First-principles data

At the r²SCAN on HSE06 geometries level, substitutional Ti on the La site (TiLa) in hexagonal La₂O₃ (P3̄m1, No. 164) (charge +2, spin 1/2, about Cs symmetry, nucleus: La with 7 O at 2.31 to 2.69 Å, 2.67 Å from the atom with the most spin) (remark: the isotropic part lacks core polarization) shows an isotropic ¹³⁹La hyperfine coupling a of 1.56 MHz and an axial ¹³⁹La hyperfine coupling b (A∥ = a + 2b) of 29.2 MHz.